Formula; Symmetry; Method; Remark; Formation energy [eV/atom]
orthorhombic MgZn3Se3Te; Amm2, orthorhombic; PBEsol+D3(BJ); doubtful: it includes the strain energy of another functional's geometry; -0.66
triclinic SrAsP2; P-1, triclinic; PET-OMAD-S (machine-learned potential); -; -0.64